Computed values

TaNbW2Mo2 in Amm2, (010) surface, 9.0 Å film
functional: PBE
density of states N(E) averaged over approximately EF ± 0.2 eV: 0.708 states/eV per atom